When Tl2AgCuBr6 (P21/c) is calculated with r2SCAN+U+rVV10, the resistivity times mean free path along worst axis is 137 ×10⁻¹⁶ Ω m².